A gallium atom occupying an aluminum lattice site in ZrNiCuAl in F-43m (1 of 8 replaced) was studied in BLYP (remark: doubtful: it includes the strain energy of another functional's geometry), where its substitution energy equals 0.57 eV. A 2D sheet of Hf2Zr2S5Te3 in Pm (2 monolayers) was studied in SCAN+rVV10, where its density of states within about 0.2 eV of the Fermi level equals 0.092 states/eV per atom. HfZr3O8 in I-42m was studied in DFT-r2SCAN, where its density equals 7.157 g/cm³, its mean distance to the nearest neighbour equals 2.064 Å, its lattice constant a equals 5.081 Å, its lattice constant c equals 10.43 Å, its mean distance from Hf to its 4 nearest neighbours equals 2.048 Å and its mean distance from Zr to its 4 nearest neighbours equals 2.078 Å. Within DFT-PBEsol, RbO2F2 (010) in C2/m (8.8 Å thick) is found to have a surface energy of -0.02 J/m2. The neutral manganese vacancy in lithium permanganate in Cmcm (48 atoms per supercell) was studied in DFT-PBEsol (remark: doubtful: the moment doesn't fit the electron count, so bands are partly filled on this k-mesh), where its net spin moment of the cell equals 3.109 μB and its largest spin moment on one atom equals 0.604 μB. Neutral antisite hafnium on the zirconium sublattice in Hf3ZrSb2As2 in P3m1 (32 atoms per supercell) was studied in DFT-r2SCAN, where its density of states within about 0.4 eV of the Fermi level equals 0.283 states/eV per atom. Within DFT-r2SCAN, Ta8Pt (100) in I4/mmm (9.6 Å thick) is found to have a mean distance to the nearest neighbour of 2.769 Å, a distance between the film's outermost nuclei of 7.830 Å and a shortest distance between two atoms of 2.745 Å. Within DFT-PBEsol, a neutral Cu-on-Al antisite in La2Cu3Al in P63/mmc (36-atom cell, from the pure elements) is found to have a formation energy of 0.92 eV. A 2D sheet of lead(II) oxide in Pnma (2 monolayers) was studied in DFT-HSE06, where its ionization potential equals 5.21 eV. Within r2SCAN+SOC, Sn substituting for Hf (4-fold site) in Hf3Ge2 in P4/mbm (1 in 18) is found to have a density of states within about 0.4 eV of the Fermi level of 0.489 states/eV per atom. Within DFT (LDA), neutral antisite aluminum on the indium sublattice in InGa2AlAs4 in I-4 (32 atoms per supercell, pure elements as reference) (remark: doubtful: it includes the strain energy of another functional's geometry) is found to have a formation energy of -0.43 eV. Within N12, VMo3 (010) in Immm (4.4 Å thick) (remark: doubtful: it includes the strain energy of another functional's geometry) is found to have a surface energy of 3.03 J/m2. A neutral Hf-on-As antisite in Hf6CuAs2 in P31m (27-atom cell) was studied in DFT-r2SCAN, where its mean outward shift of the defect site's first shell of neighbours equals 0.072 Å and its largest shift of a host atom equals 0.206 Å. Within rVV10, a 2D sheet of ErHCl in R-3m (2 monolayers) is found to have a cleavage energy of 0.28 J/m2. Within HSE12, Ag4CuIn (11-20) in P3m1 (4.4 Å thick) (remark: doubtful: it includes the strain energy of another functional's geometry) is found to have a surface energy of 0.81 J/m2. CaMg5Pt6 (010) in Cmmm (6.4 Å thick) was studied in DFT-r2SCAN (remark: doubtful), where its density of states within about 0.2 eV of the Fermi level equals 0.437 states/eV per atom.